Computed values

Within vdW-DF2, In2ScAlN4 (Cm) (remark: doubtful: it includes the strain energy of another functional's geometry) is found to have a ΔEf of -0.9 eV atom⁻¹. Within PBE, RuBiO3 (R3m) is found to have a mass density of 8.902 g cm⁻³, a nearest-neighbor distance averaged over all atoms of 2.066 Å, a unit cell dimension a of 5.787 Å, a cell length c of 6.909 Å and a ⟨d⟩ from the Ru site to its 6 NNs of 2.049 Å. Zr2BaSrO6 (P4/mmm) was studied in r2SCAN (remark: doubtful: it includes the strain energy of another functional's geometry), where its ΔEf equals -3.6 eV atom⁻¹. Within PET-MAD-S 1.6 (machine-learned potential), Ta2SrBaO6 (P4/mmm) (-1.6% axial strain in the [100] direction) is found to have an average volume per atom of 13 Å³ per atom. Ni3CoTi4Si4 (Pm) ((001) plane strained biaxially by -1%) was studied in PBE, where its unit cell dimension a equals 6.092 Å, its cell parameter along the b axis equals 3.624 Å, its cell length c equals 7.067 Å, its mass density equals 5.734 g cm⁻³, its nearest-neighbor distance averaged over all atoms equals 2.385 Å and its shortest Si nearest-neighbour distance equals 2.279 Å. AlGaIn2O6 (R3) was studied in r2SCAN, where its directionally averaged hole effective mass (harmonic mean) equals 1.950 m₀. Hf2CaBaO6 (Amm2) (at the lattice parameters of BaCaTi2O6) was studied in PBEsol, where its computed lowest direct band-gap energy E_dir equals 4.431 eV. VZnLa2O6 (P4/mmm) was studied in PBEsol, where its density of states within about 0.2 eV of the Fermi energy equals 0.298 states/eV per atom, its spin polarization near the Fermi level equals 75.71 % and its largest on-site spin moment equals 0.756 μ_B. LaPb2TaO6 (C2/m) (+1.5% biaxial strain in the (001) plane) was studied in PBE, where its directionally averaged hole effective mass (harmonic mean) equals 0.805 m₀. Within TPSS, CSi9 (I-4m2) (remark: doubtful: it includes the strain energy of another functional's geometry) is found to have a ΔEf of 0.1 eV atom⁻¹. cubic HfO2 (Fm-3m) was studied in PBE, where its computed energy band gap equals 3.9 eV. Experimentally, HfO2 (monoclinic, P21/c) has a band gap of 5.7 eV. WMoMgBaO8 (I-4) was studied in BLYP, where its conduction-band effective mass equals 1.61 m₀.